With SG4, we obtain for C18H8N4O2 [C2/m] (at 2 GPa) a hole effective mass mh* harmonically averaged over directions of 1.708 mₑ.

Calculations on Na2LiSbS4 [I-4] with GGA-PBEsol (remark: doubtful) yield a hole effective mass mh* harmonically averaged over directions of 1.415 mₑ.

Calculations on HgZn3S4 [P3m1] (+2% biaxial strain in the (0001) plane) with GLLB-SC yield a hole effective mass mh* harmonically averaged over directions of 0.498 mₑ.

With HSE06 hybrid DFT, we obtain for LiInO2 [R-3m] (remark: doubtful) a hole effective mass mh* harmonically averaged over directions of 1.684 mₑ.

With DFT-LDA, we obtain for Si2PN3 [P2_1] a hole effective mass mh* harmonically averaged over directions of 0.743 mₑ.

With optB88-vdW, we obtain for Ag3P [Pm-3m] a hole effective mass mh* harmonically averaged over directions of 0.678 mₑ, an elastic stiffness c11 of 112.2 GPa, an elastic stiffness c12 of 9.55 GPa and an elastic stiffness c44 of -0.61 GPa.

With GGA-PBEsol, we obtain for GeTeF6 [R-3] (at 15 GPa) a hole effective mass mh* harmonically averaged over directions of 0.611 mₑ.

Calculations on PbZn7O8 [P3m1] with r²SCAN+rVV10 yield a hole effective mass mh* harmonically averaged over directions of 2.588 mₑ.